Crystal  System  Theory  Remark  Result
Cl/α-cristobalite SiO2(101) at a coverage of 4.9 nm⁻²  etch step (*O)2SiCl2 + Cl2(g) → (*O)SiCl3 + *OCl (Cl2 breaking the Si-O back bond; once the site has reacted with 1 HCl), cell area 1.63 nm²  r²SCAN+rVV10  this method missed its lab check on barriers; a lower path may exist  activation barrier (from the adsorbed state) 2.65 eV; transition-state energy (relative to the separated reactants) 2.37 eV; reverse barrier 1.15 eV; overall barrier (largest rise from any state to a later one) 2.65 eV
(0001) face of β-Si3N4 bearing 6.0 NH2 and 6.0 NH per 100 Å²  reaction N-H* + In(NMe2)3 → N-In(NMe2)2* + HNMe2 (first ligand exchange), cell area 1.50 nm²  rev-vdW-DF2//r²SCAN+rVV10  r2SCAN+rVV10 missed its lab check on barriers  activation barrier (from the adsorbed state) 0.45 eV; transition-state energy (relative to the separated reactants) -0.78 eV; reverse barrier (from the adsorbed products) 0.76 eV; overall barrier (largest rise from any state to a later one, desorption included) 0.50 eV
(100) germanium with a 2×1 dimer reconstruction and every dimer atom singly F-terminated  etch step (*Ge)2(*GeF)GeF + HF(g) → (*Ge)2GeF2 + *GeHF (HF breaking the Ge-Ge dimer bond), cell area 1.28 nm²  rev-vdW-DF2//r²SCAN+rVV10  r2SCAN+rVV10 missed its lab check on barriers  activation barrier (from the adsorbed state) 1.17 eV
a-Al2O3 with 7.2 F/nm²  ligand transfer F* + NbCl5 → Cl* + NbFCl4, which hands Cl to a top Al atom (originally bonded to 2 O and 2 F), 1.11 nm² supercell  rev-vdW-DF2//r²SCAN+rVV10  r2SCAN+rVV10 missed its lab check on barriers; a higher saddle may lie on the way; one patch of a glass that a learned potential made; the surface is metastable, as it has a lower form  activation barrier (from the adsorbed state) 0.62 eV; transition-state energy (relative to the separated reactants) -0.53 eV; reverse barrier (from the adsorbed products) 0.15 eV; overall barrier (largest rise from any state to a later one, desorption included) 1.18 eV
2×1-reconstructed Si(001) with all other surface sites terminated by H  reaction Ga(CH3)2* + H* → GaCH3* + CH4(g) (elimination from an adsorbed fragment; the group's CH3 leaves with the other site's H, and its Ga atom bonds to that site) at the two atoms of one dimer (Si-Ga(CH3)2 and Si-H), cell area 2.36 nm²  HSE06-D3(BJ)//r²SCAN+rVV10  not checked against measurements  activation barrier 2.01 eV; reverse barrier (from the adsorbed products) 1.22 eV
otherwise H-covered Ge(001) with a (2×1) reconstruction  reaction CH3* + H* → CH4(g) (recombinative desorption) at the two atoms of one dimer (Ge-CH3 and Sn-H), 2.56 nm² supercell  HSE06-D3(BJ)//r²SCAN+rVV10  r2SCAN+rVV10 missed its lab check on barriers; the surface rearranged as it relaxed  activation barrier 2.10 eV; reverse barrier (from the adsorbed products) 1.65 eV